crystal  system  functional  single-atom spring constant k_max along the stiffest direction with all other atoms clamped [eV/Å²]  self-force constant along the middle principal axis with the rest of the lattice frozen [eV/Å²]  self-force constant along the softest principal axis with the rest of the lattice frozen [eV/Å²]
ferroelectric orthorhombic HfO2  Si_Hf–O_i center, charge -2, at a 3-fold site of O, C1 symmetry, atom: the defect's Si, with 4 O as neighbours  r2SCAN  35.3  34.9  30.3
monoclinic Ga2O3  N_O–S_O center, charge +3, at a 3-fold site of O, C1 symmetry, atom: the defect's S, with 1 N, 1 O and 2 Ga as neighbours  r2SCAN  37.2  26.1  19.0
diamond-cubic Ge  C_Ge–O_i center, at the measured lattice, charge 0, Cs symmetry, atom: the defect's O, with 2 Ge as neighbours  r2SCAN  39.9  6.41  0.76